Computed values

LAK gives the (0001) surface of 4H-Ge in P63/mmc (13.3 Å film, hydrogen-capped) (remark: doubtful: it includes the strain energy of another functional's geometry) a surface energy relative to the bulk and H2 molecules of 0.213 J/m². GGA-PBEsol predicts that the (11-20) surface of 2H-GeSi (5.9 Å film, hydrogen-capped) has a surface energy relative to the bulk and H2 molecules of 0.264 J/m². MACE-MPA-0 (machine-learned potential) gives the (110) surface of 3C-CSi (15.5 Å film, hydrogen-capped) a surface energy relative to the bulk and H2 molecules of -0.394 J/m².